Computed values

## ThBiSb (Pnma, no. 62)
DFT-r2SCAN results
volumetric mass density: 10.05 g/cm³
energy relative to competing phases: 49 meV per atom
cohesion energy: 4.37 eV atom⁻¹
total DOS at the Fermi energy: 0.09 per eV per atom